{"compound": "Mo₄S₄Se₃Te", "space_group": "Pm", "method": "r2SCAN+D3(BJ)", "mean separation ⟨d⟩ between molybdenum and its 6 closest neighbors [Å]": 2.489}